[RPBE at r2SCAN's lattice] bixbyite In2O3 in Ia-3, C on O's site next to Ga on In's site, charge +2, C1 symmetry: mean distance from C to 2 O neighbours (for the defect's C) = 1.282 Å
[ωB97M-V/SMD//B3LYP-D4] Si-N bond breaking in silicon nitride (modeled by the cluster SiH(OH)₂-NHSiH₃) by an aqueous etchant of HF plus HCl, 3 further explicit waters, etchant at 1 mol/L, its parts already together, associative path (remark: this method missed its lab check; ωB97M-V's Si-N barriers are far below those from measured etch rates): gas-phase electronic part of the Gibbs energy barrier at 25 °C = -66.7 kJ/mol, continuum solvation part of the Gibbs energy barrier at 25 °C = 18.6 kJ/mol, zero-point part of the Gibbs energy barrier at 25 °C = 16.5 kJ/mol, thermal enthalpy part of the Gibbs energy barrier at 25 °C = -0.9 kJ/mol, entropic (-TΔS) part of the Gibbs energy barrier at 25 °C = 54.6 kJ/mol
[HSE] alpha-aluminum(III) oxide, Rh on the Al site (RhAl), charge -1, spin 1/2, about C1 symmetry, nucleus: O with 3 Al at 1.81 to 1.94 Å and 1 Rh at 2.03 Å, 2.03 Å from the atom with the most spin, mean of 2 alike: isotropic ¹⁷O hyperfine coupling a = -10.1 MHz, axial ¹⁷O hyperfine coupling b (A∥ = a + 2b) = -2.14 MHz, quadrupole coupling eQVzz/h of ¹⁷O = 2.74 MHz, field-gradient asymmetry η = 0.82, net spin on the atom (in its Voronoi cell) = 0.008 electrons, net s spin on the atom (in its PAW sphere) = 0.001 electrons
[collision-limit rate theory on ωB97M-V//ωB97X-D3(BJ)] the gas-phase ligand exchange MoHCp(CO)3 + Al(CH3)3 → MoH(CH3)(CO)3 + Al(CH3)2Cp (remark: not checked against measurements; no saddle was found, and the real rate may be far lower): log10 of an upper bound on the rate constant in cm³ molecule⁻¹ s⁻¹ (100 °C, high-pressure limit) = -44.0, log10 of an upper bound on the rate constant in cm³ molecule⁻¹ s⁻¹ (200 °C, high-pressure limit) = -36.3, log10 of an upper bound on the rate constant in cm³ molecule⁻¹ s⁻¹ (300 °C, high-pressure limit) = -31.3, log10 of an upper bound on the rate constant in cm³ molecule⁻¹ s⁻¹ (400 °C, high-pressure limit) = -27.7
[r2SCAN molecular dynamics] hydroxylated monoclinic HfO2(001), with 7.6 bridging OH per nm², then modified (OH replaced by Cl: 0.9 per nm²), recoil ejection of HfCl from the surface, kick along the outward normal to the group HfCl as a whole with ligands that it shared with its neighbours, which has 5 Hf-O and 1 Cl-Hf bonds to the surface and whose Hf lies 1.80 Å below the highest atom, 1.06 nm² cell at 0 K, one trajectory after a recoil of 18.21 eV, the departing fragment being the kicked atoms with any ligands that hung on them, less any that have broken away (remark: may be off, as the trajectory didn't conserve energy well): magnetic moment within the departing fragment's atomic spheres (at 13.3 fs) = 0.00 μB, magnetic moment within the departing fragment's atomic spheres (at 26.8 fs) = 0.00 μB, magnetic moment within the departing fragment's atomic spheres (at 41.8 fs) = 0.00 μB, magnetic moment within the departing fragment's atomic spheres (at 59.8 fs) = 0.00 μB, magnetic moment within the departing fragment's atomic spheres (at 80.8 fs) = 0.00 μB, magnetic moment within the departing fragment's atomic spheres (at 107.8 fs) = 0.00 μB
[ωB97X-V] transition state of the gas-phase silylation Ni(tmeda)Cl2 + SiHCl3 → Ni(SiCl3)(tmeda)Cl + HCl, triplet path; tmeda: tetramethylethylenediamine: H-Cl distance (forming bond) = 1.43 Å, H-Cl Mayer bond order (forming bond) = 0.58
[HSE] rutile tin(IV) oxide, N on the O site neighboring N on the O site (NO–NO), charge +1, spin 1/2, about C1 symmetry, nucleus: O with 3 Sn at 2.04 to 2.10 Å, 2.68 Å from the atom with the most spin (remark: this charge is never the stable one): principal ¹⁷O hyperfine value (smallest in size) = -9.17 MHz, principal ¹⁷O hyperfine value (middle in size) = 11.3 MHz, principal ¹⁷O hyperfine value (largest in size) = 12.6 MHz, core-polarization part of the isotropic ¹⁷O hyperfine coupling = 5.37 MHz
[ωB97M-V//r2SCAN+rVV10] five-coordinate site of GaF₃(011̄2), reaction Ga* + 3 F* + 3 Zn(C2H5)2(g) → Ga vacancy + Ga(C2H5)3(g) + 3 ZnF(C2H5)(g) at a top Ga atom (originally bonded to 5 F), 2.01 nm² cell (remark: r2SCAN+rVV10 missed its lab check on which materials etch): overall reaction energy per atom removed = 3.76 eV
[HSE] C at an interstitial site near the interface between (001)-oriented silicon and its SiO₂ overlayer in model 2, 1.3 Å into the Si from interface 1, bonded to 3 Si at charge +1, bonded to 3 Si at charge -2, Fermi level at the VBM of Si, against graphite (remark: one site in one model; not checked against measurements): formation energy (charge 0) = 2.22 eV, formation energy (charge -1) = 3.68 eV
[r2SCAN on r2SCAN+rVV10 geometries] hydroxyl-covered monoclinic ZrO₂(1̄11) with a bridging OH density of 4.5 × 10¹⁴ cm⁻², N atom (bonded to 2 C and Zr, and to Zr of the surface; one of 2 alike) of intact adsorbed ZrCp(NMe2)3, coverage 0.75 per nm² (remark: partly dissociated, with a bond stretched by over 18%; a bond of the surface opens): Bader charge of N (ground state) = -1.27 e, Bader charge of N (with the core hole, counting its charge) = -1.20 e, adsorbate's gain of Bader electrons with the core hole (which overstates the charge transfer) = 0.19, range of the initial-state N 1s shifts over the like atoms (highest less lowest) = 0.06 eV
[rev-vdW-DF2//r2SCAN+rVV10] initially bare tetragonal SrTiO3(001), TiO2-ended, after replacing 5.0 O per nm² by 2 F each, reaction O(surface) + F2(g) → 2 F(surface) + 1/2 O2(g), 1.21 nm² cell (remark: not checked against measurements; a rebuilt layer, which a real surface needn't reach; the slab may be too thin): mean reaction energy (from zero up to this coverage) = -5.17 eV
[r²SCAN] O vacancy close to the o-Hf₀.₅Zr₀.₅O₂(100)/a-SiO₂ heterointerface, 5.7 Å into the amorphous SiO2 from interface 1 (remark: one site in one model; a metastable level in HSE06; includes a wider rearrangement of the stack; the same calculation in HSE06 missed its lab check): transition level above valence band of orthorhombic Hf0.5Zr0.5O2 (+2/+1) = 2.53 eV, transition level above valence band of orthorhombic Hf0.5Zr0.5O2 (+1/0) = 2.39 eV
[HSE06//r2SCAN+rVV10] a single B adatom on monolayer 1T-HfS2 (remark: the same calculation in r2SCAN+rVV10 missed its lab check on barriers; the program warned about an electronic state; may depend on the cell and k-mesh): hopping diffusion barrier in the easiest direction = 0.376 eV
[BEEF-vdW on rescaled rev-vdW-DF2 geometries] outward Cl diffusion at Cu(100), 1.7 Cl atoms/nm², from its most stable site 2.15 to 4.3 Å deep to that on the surface (remark: not checked against measurements; metastable, as a structure with a displaced host atom lies over 1 eV lower; a lower route may have been missed; the saddle leads to a state with a displaced host atom): overall barrier (without zero-point energy) = 0.08 eV
[LAK on r2SCAN geometries] amorphous In-Ga-Zn-O (In:Ga:Zn = 3:1:1), In atom (bonded to 5 O; 3.17 Å from the defect) at interstitial H (charge -1; as a hydroxyl; nearest metals Zn at 2.6 Å, In at 2.9 Å, In at 2.9 Å, Ga at 3.0 Å and In at 3.1 Å) (remark: such values missed their lab check, which had only other elements; a learned potential made the glass; it may ionize in a larger cell; metals trap two of the electrons, and in HSE06 such forms are almost never as stable as charge +1): quadrupole coupling C_Q of ¹¹⁵In = -238 MHz
[r2SCAN+rVV10//rev-vdW-DF2] CH₃C(CH)NC(CH₂)NC(CH₂)CH₃* dissociating to CH₃C(CH)NC(CH₂)NC(CH₂)CH₂* + H* on Al/Cu-terminated η2-CuAl(001) (b < c < a) (remark: the same calculation in rev-vdW-DF2 missed its lab check): activation barrier from the adsorbed reactant = 1.09 eV
[HSE] ordered Hf₀.₅Zr₀.₅O₂ in Pc, C on the O site neighboring La on the Hf site (CO–LaHf), polar orthorhombic phase, Hf and Zr in alternate (001) planes, charge 0, spin 1/2, on the O site with 2 Hf and 2 Zr at a mean 2.19 Å, about C1 symmetry, nucleus: Zr with 6 O at 2.05 to 2.18 Å and 1 C at 2.59 Å, 2.59 Å from the atom with the most spin (remark: this charge is never the stable one): quadrupole coupling eQVzz/h of ⁹¹Zr = -26.9 MHz, field-gradient asymmetry η = 0.89, net spin on the atom (in its Voronoi cell) = 0.076 electrons, net s spin on the atom (in its PAW sphere) = 0.009 electrons, net p spin on the atom (in its PAW sphere) = 0.005 electrons, net d spin on the atom (in its PAW sphere) = 0.040 electrons
[HSE] In_i near the amorphous SiO₂/amorphous InGaZnO₄ interface, model 2, 0.6 Å into the amorphous SiO2 from interface 1, bonded to 6 O at charge +3, bonded to 6 O at charge +1 (remark: one site in one model; one charge is only metastable; includes a wider rearrangement of the stack; not converged with the cell's size; this method missed its lab check): transition level above valence band of amorphous InGaZnO4 (+3/+2) = 3.04 eV, transition level below conduction band of amorphous InGaZnO4 (+3/+2) = -0.41 eV, transition level above valence band of amorphous SiO2 (+3/+2) = 4.48 eV, transition level below conduction band of amorphous SiO2 (+3/+2) = 3.00 eV
[HSE] amorphous Ga-Zn oxide (Ga:Zn = 2:1), O vacancy holding one H (charge 0; as H on metal; the missing O was bonded to 2 Ga and 1 Zn; nearest metals Ga at 1.8 Å, Ga at 2.0 Å, Zn at 2.4 Å, Ga at 3.6 Å and Ga at 3.6 Å) (remark: not checked against measurements; a learned potential made the glass; it may ionize in a larger cell): energy relative to the mean of the two neighbouring charge states (positive if this form is never stable) = 0.75 eV
[ωB97M-V/SMD//B3LYP-D4] Ge–H cleavage of GeH(GeH₃)₂-H by NH₂O⁻ (germanium cluster model, aqueous), 3 further explicit waters, etchant at 1 mol/L, associative path (remark: this method missed its lab check; ωB97M-V's barriers for Ge and SiGe are far above those from measured etch rates): Gibbs energy barrier at 25 °C (largest rise from the reactants or any minimum reached first) = 121.2 kJ/mol, log10 of the Eyring rate per bond in s⁻¹ (25 °C, 1 mol/L of etchant) = -8.4, log10 of the second-order Eyring rate constant per bond in L mol⁻¹ s⁻¹ (25 °C, dilute limit) = -8.4
[HISS] diamond cubic elemental silicon, substitutional Sn neighboring substitutional Te (SnSi–TeSi), net spin 1 μB at charge +1 and 0 μB at charge 0 (remark: depends on the cell's size; such values missed their lab check): emission width at 0 K (electron capture at charge +1) = 0.04 eV, emission width at 0 K (hole capture at charge 0) = 0.05 eV
[r2SCAN-D4/SMD//B3LYP-D4] aqueous cleavage of the Hf-O bond of Hf(OH)3-OAl(OH)2(H2O) (a cluster model of doped or mixed HfO2) by F⁻, 3 further explicit waters, etchant at 1 mol/L, a path on which the metal first binds the new group (remark: this method missed its lab check; the change with temperature is unreliable; the metal has fewer neighbors than in many solids, so may react far more easily than its film; the metal may hold too few waters; ωB97M-V's barriers on metals are below measured ones; forms with a further bridge, which can be much lower, were left out): log10 of the Eyring rate per bond in s⁻¹ (80 °C, 1 mol/L of etchant) = 5.9
[r2SCAN+rVV10] diamond(111):F, one F on each outermost C, etch step (*C)3CF + F(g) → (*C)2CF2 + *C• (F• breaking the C-C back bond), 0.88 nm² cell (remark: its electronic state is in doubt): zero-point correction to the reaction energy (from the separated reactants to the product) = 0.07 eV
[r2SCAN with HSE06 band edges] ordered In₀.₂₅Al₀.₇₅As in P4̄3m, Y on the In site (YIn), an ordered alloy, with the pure elements as reservoirs (remark: not checked against measurements): formation energy with Fermi level in mid gap = -0.83 eV, most stable charge with Fermi level in mid gap = 0.00 e